First-principles data

Crystal & System & Functional & Remark & Adsorbate-induced vacuum level shift relative to the adsorbate-free surface [eV] \\
\hline
amorphous SiO2 with 4.1 OH per nm² & adsorbed product of the step O-H* + O-SiH(NMe2)2* → (O)2SiH(NMe2)* + HNMe2 (earlier: SiH(NMe2)3 binds at O-H and loses NMe2 as HNMe2), coverage 0.69 per nm² & r2SCAN on r2SCAN+rVV10 geometries & one small patch, and a learned potential made the glass; the surface is metastable, as it has a lower form; the product may have lower forms & -0.29 \\